With ωB97M-V/SMD//B3LYP-D4, we obtain for the aqueous In–As cleavage intermediate of In(OH)$_{2}$(H$_{2}$O)-AsH$_{2}$ (cluster model for InAs) with OH⁻ as the attacking species (no further explicit waters, etchant at 1 mol/L, hydrolysis; at this point: with the bond broken and no new group other than water on the metal) a In-As Wiberg bond order (bond to the leaving group) of 0.06, an intrinsic atomic orbital charge on the central In of 1.62 e and an intrinsic atomic orbital charge on the leaving As of -0.63 e.